Computed values

r²SCAN gives K2TlBi2F10 [P4/m, No. 83] a density of 6.02 g/cc, an energy relative to competing phases of 33 meV/atom and an E_coh of 3.75 eV atom⁻¹. r2SCAN+U gives NiCr2ZrO6 [Pca21, No. 29] a density of 5.77 g/cc and an energy relative to competing phases of 73 meV/atom. r²SCAN predicts that Sn3Si3Bi [P3] has a density of 5.26 g/cc, an energy relative to competing phases of 70 meV/atom, an E_coh of 3.65 eV atom⁻¹ and a density of states at the Fermi level of 0.01 per eV per atom. r²SCAN predicts that TiCrMnC [P4/nmm] has a density of 5.76 g/cc, an energy relative to competing phases of 25 meV/atom, an E_coh of 5.22 eV atom⁻¹ and a density of states at the Fermi level of 0.52 per eV per atom. r²SCAN gives Ni2TaSi [Pmc21, No. 26] a density of 10.99 g/cc, an E_coh of 6.01 eV atom⁻¹ and a density of states at the Fermi level of 0.597 per eV per atom. r2SCAN+rVV10 gives Fe3Zn3As4 [Pmm2] a density of 6.53 g/cc, an energy relative to competing phases of 84 meV/atom, an E_coh of 3.28 eV atom⁻¹ and a density of states at the Fermi level of 0.29 per eV per atom. r2SCAN+rVV10 predicts that Cr2WSe5 [P-3, No. 147] has a density of 6.85 g/cc, an energy relative to competing phases of 47 meV/atom, an E_coh of 4.38 eV atom⁻¹ and a density of states at the Fermi level of 0.21 per eV per atom. r2SCAN+U predicts that LiMg2NiO4 [C2/m, No. 12] has a density of 4.18 g/cc and an energy relative to competing phases of 1 meV/atom. r²SCAN predicts that InGe [P-1, No. 2] has a density of 6.27 g/cc, an E_coh of 3.11 eV atom⁻¹ and a density of states at the Fermi level of 0.23 per eV per atom. r2SCAN+U gives rutile vanadium dioxide [P42/mnm, No. 136] a density of 4.64 g/cc and an energy relative to competing phases of 9 meV/atom. Experimentally, it has a density of 4.65 g/cm³ (C4 (rutile type)). r²SCAN gives Zr3TiB8 [Pmmm] a density of 5.71 g/cc, an energy relative to competing phases of 29 meV/atom, an E_coh of 6.99 eV atom⁻¹ and a density of states at the Fermi level of 0.10 per eV per atom. r2SCAN+rVV10 predicts that Y3BiO6 [Ia-3] has a density of 6.19 g/cc, an energy relative to competing phases of 39 meV/atom and an E_coh of 6.51 eV atom⁻¹.